Computed values

HISS predicts that N on O's site with added F near the interface of amorphous Al2O3 on amorphous InGaZnO4 (6.5 Å into the amorphous InGaZnO4 from interface 1) (remark: one site in one model; a metastable level in HSE06; includes a wider rearrangement of the stack; the same calculation in HSE06 missed its lab check) has a (+2/+1) charge transition level above the VBM of amorphous InGaZnO4 of 2.47 eV.
r2SCAN predicts that a near-interface O vacancy with incorporated NH in model 2 of the a-SiO2/a-InGaZnO4 stack (0.5 Å into the amorphous InGaZnO4 from interface 2) (remark: one site in one model; a metastable level in HSE06; the glass itself may hold the carrier; the passivant doesn't stay bonded at the defect; the same calculation in HSE06 missed its lab check) has a (+1/0) charge transition level above the VBM of amorphous InGaZnO4 of 0.16 eV.